Calculated properties

## SnPbSi3CGe4 (Cm)
DFT (PBE) results
separation of the closest pair of atoms: 1.913 Å

## AlGe2SnY2 (C2/m, no. 12)
DFT (PBE) results
separation of the closest pair of atoms: 2.781 Å

## ordered TiSi0.5Ge0.5 (C2/m, no. 12)
DFT (PBE) results
separation of the closest pair of atoms: 2.614 Å

## C4Hf2MoZr (C2/m, no. 12)
DFT (PBE) results
separation of the closest pair of atoms: 2.244 Å

## ordered Mg0.4Hg0.4Zn0.2Te (Cm, no. 8)
DFT (PBEsol) results
separation of the closest pair of atoms: 2.630 Å

## Ag2ZnSnO4 (C2/m)
DFT (PBE) results
separation of the closest pair of atoms: 2.072 Å

## GeSiTi (P2/c, no. 13)
DFT (PBEsol) results
separation of the closest pair of atoms: 2.496 Å

## BiPb (P21/m, no. 11)
DFT (PBEsol) results
separation of the closest pair of atoms: 3.189 Å

## GeSiW (Cm, no. 8)
DFT (PBEsol) results
separation of the closest pair of atoms: 2.578 Å

## AuNaO2 (C2/m, no. 12)
DFT (PBE) results
separation of the closest pair of atoms: 2.057 Å

## O4TaY (P21/c, no. 14)
DFT (PBEsol) results
separation of the closest pair of atoms: 1.944 Å

## GeN2OSi (Cc, no. 9)
DFT (PBEsol) results
separation of the closest pair of atoms: 1.630 Å

## BaS3Se (P21/m, no. 11)
DFT (PBEsol) results
separation of the closest pair of atoms: 2.204 Å

## AgGaSSe (Cc, no. 9)
DFT (PBEsol) results
separation of the closest pair of atoms: 2.318 Å

## AlF4K (I-4m2, no. 119), (100) slab, t_film = 14.6 Å
DFT (PBE) results
remark: doubtful
separation of the closest pair of atoms: 1.694 Å

## rock-salt ClLi (Fm-3m, no. 225), (001) slab, t_film = 7.7 Å
DFT (PBEsol) results
remark: doubtful
separation of the closest pair of atoms: 2.441 Å

## ordered Ga0.5Al0.5Sb (Cm, no. 8)
DFT (PBEsol) results
separation of the closest pair of atoms: 2.792 Å

## ClCuLaN (R3m, no. 160)
DFT (PBE) results
remark: doubtful
separation of the closest pair of atoms: 1.829 Å

## GeSb2SnTe5 (Cm, no. 8)
DFT (PBEsol) results
separation of the closest pair of atoms: 2.790 Å

## Au3Bi (Pmmn, no. 59), (100) slab, t_film = 11.6 Å
DFT (PBE) results
remark: doubtful
separation of the closest pair of atoms: 2.842 Å

## Al4Co3 (C2/m, no. 12)
DFT (PBEsol) results
separation of the closest pair of atoms: 2.361 Å

## CoGeIrSi (P21, no. 4)
DFT (PBE) results
separation of the closest pair of atoms: 2.384 Å

## SnGe2N4 (P21/m)
r2SCAN meta-GGA results
separation of the closest pair of atoms: 1.832 Å

## LaO3Y (P21/m, no. 11)
DFT-LDA results
separation of the closest pair of atoms: 2.201 Å